First-principles data

| Compound | Symmetry | System | Functional | Remark | DOS near E_F (about ±0.4 eV) [states/eV per atom] |
|---|---|---|---|---|---|
| trigonal W2Nb2STe7 | P3m1 | neutral Nb-on-W antisite defect (next to 3 S and 3 Te), 36 atoms/cell | HSE06 | - | 0.423 |
| Ca2Ag5Zn5 | Pmmm | neutral Ca vacancy (next to 6 Ag and 12 Zn), 24-atom cell | HSE06 | - | 0.367 |
| tetragonal Al2CoTi | P4/mmm | neutral vacant Co site, 32 atoms/cell | LDA | - | 0.747 |
| trigonal HgNaCsF6 | P312 | neutral interstitial O atom, 27 atoms/cell | HSE06 | doubtful: the run may have ended in a false, metastable or unconverged electronic or spin state | 0.301 |
| hexagonal Nb3Se4 | P63/m | Lu atom occupying a Nb lattice site, site fraction 1/12 | r²SCAN | - | 0.318 |
| Nb3WSeTe7 | Cm | - | r2SCAN+rVV10 | - | 0.600 |
| tetragonal Bi5Ba8Te | I-4 | Sb atom occupying a Bi lattice site (site 2 of 2), site fraction 1/10 | r2SCAN+rVV10 | - | 0.704 |
| Nb4AlGeC2 | P-6m2 | neutral Nb-on-Ge antisite, 32-atom cell | PBEsol | - | 0.416 |